Simulation summary

According to HSE06-D3//r2SCAN+rVV10, EtSH adsorbed on hydroxylated wurtzite ZnO(0001), with 5.6 bridging OH per nm² (molecularly adsorbed at 0.92 per nm²) (remark: not checked against measurements; the slab has an unscreened polarization field; at best metastable, as a reacted form is lower in r2SCAN+rVV10; a bond of the surface opens) has an energy of adsorption, negative when adsorption is favorable of -0.72 eV.
At the HSE06 ΔSCF on r2SCAN+rVV10 geometries level, an N atom (in C12H34N4Zr; bonded to 2 C and Zr; one of 2 alike) of reacted Zr(NEtMe)4 (turned into C12H34N4Zr (with H2 from the slab, on O)) on α-cristobalite SiO2(101) with 4.9 single silanols per nm² (coverage 0.61 per nm²) (remark: not checked against measurements; other products may be lower) shows a N 1s core-level shift (CLS) referenced to N bonded to 2 C and Zr in a free Zr(NMeEt)4 molecule of 1.02 eV.
At the r2SCAN molecular dynamics level, a recoiling Si atom in Si3N4 (β-Si3N4 structure, bonded to 4 N, 182-atom cell at 0 K, kicked about 3° off the line of one of its bonds, away from that neighbour, 68° from pointing at a bonded neighbour, 87° from the c axis, on a line that passes 1.4 Å from the N atom 4.8 Å ahead) (remark: not checked against measurements) shows an E_stored (relaxed defects, E_PKA = 39.1 eV) of 17.71 eV and an E_stored (relaxed defects, E_PKA = 42.8 eV) of 17.71 eV.
According to rev-vdW-DF2, the band of the antisymmetric C-H stretch of CH2 bonded to C and N (the lower in wavenumber of 2 such; one mode per cell) at the reacting site after the step O-H* + Hf(NEtMe)4 → O-Hf(NEtMe)3* + HNEtMe on (OH + H)/Si(100)-(2×1) with one pair on every dimer and all pairs oriented alike along the row (1.2 nm² per periodic cell) (remark: the product may have lower forms) has a harmonic vibrational frequency of 2845 cm⁻¹.
At the r²SCAN level, an In atom (bonded to 6 O; 3.09 Å from the defect) at interstitial H (charge +1; as a hydroxyl; nearest metals Zn at 2.5 Å, In at 2.5 Å, Ga at 2.6 Å, Zn at 2.7 Å and Zn at 3.0 Å) in amorphous multicomponent oxide with In, Ga and Zn cations in a mole ratio of 5:1:6 (remark: not checked against measurements; a learned potential made the glass; includes a lasting rearrangement of the glass; without the cell's charged background, about 0.2 eV higher per unit of positive charge; with the core hole its sign may differ) shows an In 1s binding energy shift without final-state effects, relative to the In average in the defect-free film of 0.46 eV and a defect-induced initial-state shift in the In 1s binding energy of the same atom of 0.22 eV.
According to transition-state theory on rev-vdW-DF2//r2SCAN+rVV10, the reaction [C5H4N]* + Mo(CO)6 → [C5H4N]Mo(CO)5* + CO at a full inhibitor layer of pyridine (bound by pyridine → C5H4N* + ½ H2; 4.7 per nm²) on bare tungsten(110) (supercell area 1.48 nm², p_gas = 10 Pa) (remark: not checked against measurements; a higher saddle may lie on the way; with estimated vibrations) has an Arrhenius Ea of the reaction from the adsorbed state at 250 °C of 2.94 eV, a log10(k/s⁻¹) from the adsorbed state at 250 °C of -18.3, a log10 of the rate constant of the reverse reaction in s⁻¹ at 250 °C of 4.2 and a lg of the reactive collision probability at the surface at 250 °C of -32.7.
According to r²SCAN, K migration by the interstitial mechanism in monoclinic HfO2 (P21/c) (path: the lowest for long-range travel along one line, charge +1) (remark: not checked against measurements) has a migration barrier Em of 2.25 eV.
At the harmonic transition-state theory on optB88-vdW//rev-vdW-DF2 level, SiCl₃OC(CH₃)(CHC(CH₃)(O))_ads → acac_ads + SiCl₃_ads on IrSi(011) (Si termination, b < a < c) (acac: acetylacetonate) (remark: the same calculation in rev-vdW-DF2 missed its lab check on barriers) shows a log₁₀(k_−1/s⁻¹), reverse step, per site with θ = 1 for each reacting adsorbate, T = 300 °C of -5.5 and a log10 of the reactive sticking coefficient at 300 °C of -1.0.